At the HSE06 level, a (010)-oriented surface of TaLaCa2O6 (C2/m) (t_film = 8.8 Å) (remark: doubtful: the cells may differ in a second way, such as a distortion that only some of them made, so their differences needn't come from the stated change) shows an ionization potential of 7.0 eV.